compound; symmetry; system; theory; remark; result
electron-impact ion-pair formation from gas-phase ZnCl₂(C₂H₄) producing ZnCl₂⁻ and C₂H₄⁺; -; -; B2GP-PLYP-D3(BJ)//ωB97X-D3(BJ); not checked against measurements; thermochemical threshold energy at 0 K 9.53 eV
the gas-phase dissociative ionization e⁻ + MoO2Cl(OMe) → MoOCl(OMe) + O⁺ + 2 e⁻; -; -; r2SCAN-D4//ωB97X-D3(BJ); not checked against measurements; thermochemical threshold energy at 0 K 20.33 eV
Cl-covered Si(001)-2×1; -; band of the antisymmetric Si-Cl stretch of Cl bonded to Si (2 modes per cell) at the reacting site after the step SiCl2(g) + Cl* → SiCl3* (at a surface Si atom), 2.4 nm² cell; r2SCAN+rVV10; the product may have lower forms; harmonic wavenumber (intensity-weighted mean) 588 cm-1
the gas-phase dissociation CoH2F → CoHF + H; -; -; CCSD(T)//ωB97X-D3(BJ); "not checked against measurements; some of this molecule's thresholds have a large triples correction; a ground state's spin is unsure; a species has a lower, rearranged form"; bond dissociation energy at 0 K 0.93 eV
In3AlAs4; P-43m; Na on Al's site, an ordered alloy; DD-RSH-CAM; -; "distance from the Na atom to its nearest neighbour, As (charge 0) 2.78 Å; displacement of the Na atom from the lattice site (charge 0) 0.57 Å; distance from the Na atom to its nearest neighbour, As (charge -1) 2.72 Å; displacement of the Na atom from the lattice site (charge -1) 0.53 Å; distance from the Na atom to its nearest neighbour, As (charge -2) 2.66 Å; displacement of the Na atom from the lattice site (charge -2) 0.03 Å"
the gas-phase dissociation TeH(NEtMe) → Te(NEtMe) + H; -; -; PBE0-D3(BJ)//ωB97X-D3(BJ); not checked against measurements; bond dissociation energy at 0 K 2.42 eV
dissociation step H₂(a) → 2 H(a) over Ir(111) with an acac surface density of 3.1 nm⁻²; -; 1.61 nm² cell, acac: acetylacetonate; harmonic transition-state theory on rev-vdW-DF2; "this method missed its lab check on clean surfaces' barriers; the layer rearranges into a lower form than its reference; the layer has a lower arrangement that the search missed; the search may have missed a lower arrangement of the layer; no saddle, as the path falls straight to the products"; log10 of the backward rate constant in s⁻¹ (300 °C, per site at unit coverages) 8.3
ZrN; Fm-3m; F migration by the interstitial mechanism, at the highest saddle for diffusion in three dimensions, F next to 2 Zr and 2 N; r2SCAN meta-GGA; -; "Bader charge of F -0.82 e; Bader volume of F 8.1 Å³"
reaction Mo((CH3)3CN)2(N(CH3)2)2* → Mo((CH3)3CN)(N(CH3)2)2* + (CH3)3CN* on Mo(110) precovered with 9.1 O per nm²; -; surface cell area 1.75 nm²; r2SCAN+rVV10//rev-vdW-DF2; "the same calculation in rev-vdW-DF2 missed its lab check on clean surfaces' barriers; the layer rearranges into a higher form than its reference, and a lower one may exist"; activation barrier from the adsorbed reactant 0.36 eV
4H-SiC; No. 186; B–F complex (B_Si–Fᵢ), 4H polytype, charge 0, Cs symmetry, local vibrational mode: the highest of 4; PBEsol at r2SCAN's lattice; "the structure may be metastable in r2SCAN; may lie within the host's longitudinal optical band"; harmonic wavenumber 947 cm-1
amorphous TiO₂ with 4.1 OH/nm²; -; "reaction O-[C3H9Si]* + Ru(EtCp)2 → O-Ru(EtCp)* + [C3H9Si]EtCp (Ru(EtCp)2 = bis(ethylcyclopentadienyl)ruthenium) at a full inhibitor layer of (dimethylamino)trimethylsilane (bound by SiMe3(NMe2) + H* → SiC3H9* + C2H7N; 3.4 per nm²), in-plane cell area 1.46 nm², pressure of the gas 10 Pa"; transition-state theory on ωB97M-V//r2SCAN+rVV10; "not checked against measurements; a higher saddle may lie on the way; one patch of a glass that a learned potential made; with estimated vibrations"; "Arrhenius activation energy of the reaction from the adsorbed state (250 °C) 4.26 eV; log10 of the rate constant of the reaction from the adsorbed state in s⁻¹ (250 °C) -28.3; log10 of the reverse rate constant in s⁻¹ (250 °C) 5.2; log10 of the reaction probability per collision (250 °C) -39.3"
Br⁻ + Ru(CO)₂⁺ ion-pair channel of gas-phase RuBr(CO)₂ under electron impact; -; -; B2GP-PLYP-D3(BJ)//ωB97X-D3(BJ); not checked against measurements; thermochemical threshold energy at 0 K 7.82 eV
elementary step Al(CH₃)* → Al* + CH₃* on the (0001) surface of cobalt; -; -; r2SCAN+rVV10//rev-vdW-DF2; this method puts whole depositions too far uphill; reaction energy (each species adsorbed separately) 0.73 eV
non-crystalline Al₂O₃ carrying 7.2 fluorine atoms per nm² of surface; -; N atom (bonded to N and O) of intact adsorbed N2O, at a coverage of 0.90/nm²; r2SCAN on r2SCAN+rVV10 geometries; "one small patch, and a learned potential made the glass; the surface is metastable, as it has a lower form; less sure, as electrons probably drifted into a level that the hole pulls down"; "Bader charge of N (with the core hole, counting its charge) -0.37 e; adsorbate's gain of Bader electrons with the core hole (which overstates the charge transfer) 0.37"
Mo(CO)₅/Mo₃Si(110) (Si-terminated); -; -; r2SCAN+rVV10//rev-vdW-DF2; "the same calculation in rev-vdW-DF2 missed its lab check; a bond is so stretched that an adsorbate may be little more than its pieces"; formation energy (against Mo(s), CH4(g), H2O(g) and H2(g)) 9.13 eV
single He atom on pristine freestanding graphene; -; -; transition-state theory on HSE06-D3(BJ) on r2SCAN+rVV10 geometries; "not checked against measurements; rough, by a factor of ten or more; no tunnelling"; "log10 of the rate of crossing the barrier through the sheet in s⁻¹ (per opening, from the gas at 1 bar, 25 °C) -171.4; log10 of the rate of crossing the barrier through the sheet in s⁻¹ (per opening, from the gas at 1 bar, 400 °C) -72.4"